amorphous HfO₂ with 6.7×10¹⁴ OH/cm², HfCl4 adsorbed on a full inhibitor layer of octylphosphonic acid (bound by OctPO3H2 + OH* → PC8H17O3* + H* + H2O; 5.0 per nm²), slab cell with a surface area of 1.19 nm² | rev-vdW-DF2//r²SCAN+rVV10 (remark: not checked against measurements; one patch of a glass that a learned potential made; the reference layer relaxed to a lower form) | molecular adsorption energy (negative if bound): -0.32 eV
clean TiN(100), TiBr4 adsorbed on a full inhibitor layer of butanethiol (bound by BuSH → C4H9S* + ½ H2; 5.6 per nm²), slab cell with a surface area of 1.78 nm² | optB88-vdW//r²SCAN+rVV10 (remark: not checked against measurements; the reference layer relaxed to a lower form) | molecular adsorption energy (negative if bound): -0.51 eV
bare W(110), reaction C4H9S* + NH3 → BuSH + NH2* at a full inhibitor layer of butanethiol (bound by BuSH → C4H9S* + ½ H2; 6.1 per nm²), 1.48 nm² cell, gas at 10 Pa | transition-state theory on rev-vdW-DF2//r²SCAN+rVV10 (remark: r2SCAN+rVV10 missed its lab check on layers' densities and losses) | log10 of the reverse rate constant in s⁻¹ (250 °C): 7.3 | Arrhenius activation energy of desorption of the gaseous product (250 °C): 0.92 eV | log10 of the rate constant of desorption of the gaseous product in s⁻¹ (250 °C): 9.7 | log10 of the reaction probability per collision (250 °C): -15.4
bare Ru(0001), bis(cyclopentadienyl)dimethylhafnium adsorbed on a full inhibitor layer of butanal (bound by butanal → C4H7O* + ½ H2; 3.8 per nm²), less one molecule per cell,, 1.57 nm² cell | transition-state theory on r²SCAN+rVV10 (remark: not checked against measurements; the inhibitors move aside, over an unknown barrier; with estimated vibrations) | Arrhenius activation energy of molecular desorption (250 °C): 0.90 eV | log10 of the prefactor of molecular desorption in s⁻¹ (250 °C): 17.8 | log10 of the rate constant of molecular desorption in s⁻¹ (150 °C): 7.0 | log10 of the rate constant of molecular desorption in s⁻¹ (250 °C): 9.1 | log10 of the rate constant of molecular desorption in s⁻¹ (350 °C): 10.5
clean Cu(111), reaction CoCp(CO)2 → Co(CO)2* + C5H5* (CoCp(CO)2 = dicarbonyl(cyclopentadienyl)cobalt) at a full inhibitor layer of aniline (bound by aniline → C6H6N* + ½ H2; 5.4 per nm²), slab cell with a surface area of 1.48 nm² | rev-vdW-DF2//r²SCAN+rVV10 (remark: not checked against measurements; a surface atom is drawn up, over an unknown barrier; from a constrained structure, not a true saddle; its electronic state is in doubt) | transition-state energy (relative to the separated reactants): 2.70 eV | activation barrier (from the adsorbed state): 3.06 eV | shift of the transition-state energy by the inhibitor (inhibited less uninhibited surface, each at its best site): 2.99 eV
β-Si3N4(0001) with 6.0 OH and 6.0 NH per nm², carrying the product of Ru(chd)(CO)3 → Ru(chd)(CO)2* + CO, reaction Ru(chd)(CO)2* + H2 → RuH(CO)2(chd·H)* (and then RuC8H10O2 leaves to the gas), 1.50 nm² supercell, gas pressure 10 Pa | transition-state theory on rev-vdW-DF2//r²SCAN+rVV10 (remark: not checked against measurements; a higher saddle may lie on the way; a lower path may exist; an unconfirmed saddle; the adsorbed and transition states count from slightly different forms of the surface; the reference surface relaxed to a lower form; the saddle may be that of another motion; the slab has a lower form; with estimated vibrations) | log10 of the rate constant of the reaction from the adsorbed state in s⁻¹ (250 °C): 1.7
θ-TaN(0001) with a complete NH layer occupying the sites of the next N layer, Mo(CO)6 adsorbed, 0.89 nm² supercell, gas pressure 10 Pa | transition-state theory on r²SCAN+rVV10 (remark: not checked against measurements) | log10 of the equilibrium fractional coverage by the intact molecule, ignoring reactions (250 °C): -8.9
adsorbate-free (010) face of NiSi (Miller indices referred to the Pnma cell with b shortest), reaction MoF6 → MoF5* + F*, slab cell with a surface area of 1.13 nm² | r²SCAN+rVV10 (remark: not checked against measurements; the slab has a lower form) | reaction energy (from the separated reactants to the adsorbed products): -3.73 eV